Calculated properties

Task: estimate the isotropic Eliashberg theory in r²SCAN result for Tm6YS8 in Fm-3m.
Answer: isotropic Migdal–Eliashberg critical temperature 0.3 K

Q: What does DFT-PBEsol give for Ba2AgN in Cmcm?
A: The mean atomic volume is 26.9 Å3/atom.

Task: estimate the DFT-r2SCAN result for Li5Mn3As4 in P-43m.
Answer: compression modulus 49 GPa

Q: What does G0W0@r²SCAN give for GaSn2Ge2 in I-4 (start: r²SCAN)?
A: The excited-electron lifetime at 2 eV from one-shot GW is 28.0 fs, the hot-electron inelastic mean free path at 2 eV calculated with G0W0 is 18.1 nm, the G0W0 hole lifetime at 2 eV is 3.1 fs, the hole IMFP at 2 eV (G0W0) is 1.6 nm and the hot-electron inelastic mean free path at 5 eV calculated with G0W0 is 1.8 nm.

Task: estimate the DFT-PBEsol result for Sc3HfN4 in Cmmm.
Answer: shear modulus 180 GPa and modulus of elasticity 428 GPa

Measurements on BAs (zincblende, F-43m) find a band gap of 1.82 eV.
Q: What does HSE06+D3 give for w-BAs?
A: The calculated electronic band gap is 1.73 eV.

Task: estimate the phonons alone in r²SCAN, at 300 K result for Sc3O4 in Pm-3m (spin-orbit: if heavy).
Answer: resistivity due to phonon scattering at 300 K, calculated with the r2SCAN functional and any correction for spin-orbit interaction 16.98 uOhm cm and conduction-electron mean free path at 300 K calculated with r2SCAN plus any correction for spin-orbit interaction 10.4 nm

Q: What does r²SCAN+D4 give for AgBiGe2Se4 in Cm?
A: The mean atomic volume is 24.0 Å3/atom.

Q: What does DFT-r2SCAN give for MgGeF6 in R-3?
A: The mass density is 3.68 g cm⁻³, the energy relative to the most stable decomposition products is -120 meV per atom and the cohesive energy per atom is 4.50 eV per atom.

Q: What does DFT-r2SCAN give for BePt4S5 in P-4m2?
A: The mass density is 8.85 g cm⁻³, the energy relative to the most stable decomposition products is 9 meV per atom and the cohesive energy per atom is 4.80 eV per atom.

Task: estimate the r²SCAN+U result for NaV4O9 in Pc.
Answer: compression modulus 53 GPa

Task: estimate the DFT-r2SCAN result for Cs2NaErF6 in Fm-3m.
Answer: formation enthalpy -3.63 eV per atom

Q: What does at 0 K, r²SCAN give for BaAgInTe2 in R3m?
A: The maximum r_ij^S is 2.52 pm/V, the maximum n³r (clamped) is 60.9 pm/V and the maximum clamped n³r/ε (ε along the applied field) is 4.03 pm/V.

Task: estimate the r²SCAN+U result for Cu2MnTi2O8 in Pmn21 (remark: without LO-TO splitting).
Answer: highest Γ-point phonon frequency 735 1/cm

Q: What does DFT-r2SCAN give for CuAuSiTe3 in Cc?
A: The mass density is 6.71 g cm⁻³, the energy relative to the most stable decomposition products is 60 meV per atom and the cohesive energy per atom is 3.19 eV per atom.

Task: estimate the Boltzmann equation in r²SCAN result for Y3AgCuAuTe6 in P1.
Answer: mean relative spectral width of the phonon modes at 300 K from Boltzmann transport theory at the r²SCAN level 8.34 %

Q: What does r²SCAN+rVV10 give for Cs4Te3SeS2 in P-1?
A: The shear modulus is 8 GPa and the modulus of elasticity is 21 GPa.

Q: What does DFT-HSE06 give for alpha-CF4 in C2/c?
A: The calculated smallest direct gap is 11.87 eV.

Q: What does DFT-HSE06 give for Ba2NbVO6 in I4/mmm (remark: without scattering by spins)?
A: The lattice contribution to the a-axis thermal conductivity at 300 K (HSE06 + BTE) is 7.01 W m⁻¹ K⁻¹, the κ_L along b at 300 K (BTE, HSE06) is 7.01 W m⁻¹ K⁻¹, the lattice thermal conductivity along the c axis at 300 K (BTE, HSE06) is 5.93 W m⁻¹ K⁻¹, the Tr(κ_L)/3 of the isotope-pure crystal at 300 K from the phonon Boltzmann equation with HSE06 is 6.67 W m⁻¹ K⁻¹ and the lattice thermal conductivity along the most conductive direction at 300 K from the Boltzmann transport equation with HSE06 is 7.01 W m⁻¹ K⁻¹.

Q: What does Boltzmann equation in PET-MAD, on a structure that the potential relaxed and DFT didn't give for CdGa2SiP4 in I-4 (temperature: 300)?
A: The relative coherence contribution to the lattice thermal conductivity at 300 K (BTE, machine-learned potential) is 0.39 %, the proportion of heat-carrying phonon scattering due to 4-phonon interactions at 300 K (Peierls-Boltzmann equation, machine-learning force field) is 8.7 %, the Λ at κ_cum/κ_L = 0.5 (MLP-based phonon BTE, 300 K) is 422.6 nm, the aa component of the lattice thermal conductivity tensor at 300 K (phonon Boltzmann equation, ML interatomic potential) is 18.81 W m⁻¹ K⁻¹, the κ_L along b at 300 K (BTE, MLIP) is 18.81 W m⁻¹ K⁻¹ and the c-axis κ_lat at 300 K from Boltzmann transport with a machine-learned force field is 15.74 W m⁻¹ K⁻¹.

Q: What does r²SCAN's bands fitted to HSE06's (with spin-orbit coupling) give for Sr3Bi2O in Cmcm?
A: The bandgap of the input band structure (HSE06 with spin-orbit coupling, negative if the bands overlap) is -2.44 eV.

Task: estimate the vdW-DF-cx result for ZrTiTe in Pnma.
Answer: mass density 7.45 g cm⁻³, energy relative to the most stable decomposition products -20 meV per atom and density of states at the Fermi level 0.55 per eV per atom

Task: estimate the r²SCAN, intrinsic part, bands filled at 300 K result for SrIrAs in P4/nmm.
Answer: intrinsic spin Hall conductivity calculated with r²SCAN -58 ħ/e S/cm and r2SCAN spin Hall conductivity with spin polarization parallel to the spin current 165 ħ/e S/cm

Task: estimate the Boltzmann equation in r²SCAN+U result for Mg2NiO3 in P-3m1 (temperature: 300) (remark: without scattering by spins).
Answer: average lattice thermal conductivity at 300 K (r2SCAN+U) 24.6 W m⁻¹ K⁻¹, lattice thermal conductivity along the least conductive direction at 300 K (BTE, r2SCAN+U) 18.81 W m⁻¹ K⁻¹ and κ_L,max/κ_L,min at 300 K from the r²SCAN+U phonon BTE 1.46